Computed values

r2SCAN+D3(BJ) run on Nb2SSeTe2 in P3m1 finished: formation energy per atom = -0.81 eV per atom
BEEF-vdW run on AgIr2LiO6 in R3 (remark: doubtful: it includes the strain energy of another functional's geometry) finished: formation energy per atom = -0.71 eV per atom
mBEEF run on PdAgBr6 in C2/m (remark: doubtful: it includes the strain energy of another functional's geometry) finished: formation energy per atom = -0.33 eV per atom
MACE-MPA-0+D3(BJ) (machine-learned potential) run on Er2CCl2 in P-3m1 finished: formation energy per atom = -1.73 eV per atom
DFT (r2SCAN) run on TiCaSrO4 in Cmcm finished: formation energy per atom = -3.37 eV per atom
LAK run on TiHfSi in P4/nmm (remark: doubtful: it includes the strain energy of another functional's geometry) finished: formation energy per atom = -0.71 eV per atom
DFT-PBEsol run on Al2W4Nb5Ta in I4mm finished: formation energy per atom = -0.10 eV per atom
DFT (r2SCAN) run on BiSn4Ca2Sb3 in Pm (remark: doubtful: it includes the strain energy of another functional's geometry) finished: formation energy per atom = -0.27 eV per atom
PET-OMat-S (machine-learned potential) run on Ni5Si in P-62m finished: formation energy per atom = -0.26 eV per atom
HSE06+D3(BJ) run on C2H6S6 in P21/c (remark: doubtful: it includes the strain energy of another functional's geometry) finished: formation energy per atom = -0.01 eV per atom
SevenNet-0 (machine-learned potential) run on theta-Al2Cu in I4/mcm finished: formation energy per atom = -0.17 eV per atom; vs lab value: formation enthalpy -9.75 kcal/mol (298 K)
DFT (r2SCAN) run on InNi2Cu2Y in P-4m2 finished: formation energy per atom = -0.32 eV per atom
DFT-PBEsol run on Ni2Co3Ir in Amm2 finished: formation energy per atom = 0.02 eV per atom
DFT (r2SCAN) run on InPd2Zr2As in I-42d finished: formation energy per atom = -0.82 eV per atom
r2SCAN+D3(BJ) run on arsenic pentachloride in P6_3/mmc finished: formation energy per atom = -0.62 eV per atom
r2SCAN+D4 run on AlGa4B3Sb8 in Pmm2 (remark: doubtful: it includes the strain energy of another functional's geometry) finished: formation energy per atom = 0.12 eV per atom